Computed values

| crystal | system | theory | remark | transition level above valence band of Si0.5Ge0.5 (-2/-3) [eV] |
|---|---|---|---|---|
| near-interface V_Ge in a SiO₂/Si₀.₅Ge₀.₅(001) stack (Si₀.₅Ge₀.₅ strained to the Si lattice) | Si₀.₅Ge₀.₅ side of interface 2, d = 2.0 Å, NN = 1 Ge + 3 Si | DFT-r2SCAN | one site in one model; one charge is only metastable; the defect moves or rebonds away from this site; a nearby site is lower; a lower state of another sort isn't counted; includes a wider rearrangement of the stack; its rebonding leaves an atom further out short of a bond; not converged with the cell's size; the same calculation in HSE06 missed its lab check | 0.46 |